* EuGa₂ (P6/mmm): DFT (r2SCAN) bulk modulus 52 GPa
* lead hexaboride (PbB₆) (Pm-3m): DFT (r2SCAN) bulk modulus 157 GPa
* Ti5Al2B4 (Immm): DFT (r2SCAN) bulk modulus 171 GPa
* MnBe₂ (Fd-3m), no spin: DFT (r2SCAN) bulk modulus 200 GPa
* lithium gallate (LiGaO₂) (P4/mmm): DFT-PBE bulk modulus 163 GPa
* half-Heusler YNiSb: DFT-PBE bulk modulus 91 GPa
* Gd₂ZrPt₂ (R-3): DFT (r2SCAN) bulk modulus 91 GPa
* TlMn₂CrO₆ (Cm): r2SCAN+rVV10 bulk modulus 73 GPa
* full-Heusler Fe₂VSi, no spin: DFT-PBE bulk modulus 250 GPa
* Mg₃MnTe₄ (Pm): r2SCAN+rVV10 bulk modulus 24 GPa
* K₂Zn₃As₃ (P-62m): r2SCAN+rVV10 bulk modulus 31 GPa
* Ca₂Co₂GaC (Immm): DFT (r2SCAN) bulk modulus 86 GPa
* Ti3B5C (P-62m): DFT-PBE bulk modulus 260 GPa
* YAlC (P4/nmm): DFT (r2SCAN) bulk modulus 106 GPa
* Sc3SiC (Pm-3m): DFT (r2SCAN) bulk modulus 114 GPa
* EuReMnB₆ (Imm2): DFT-PBE bulk modulus 223 GPa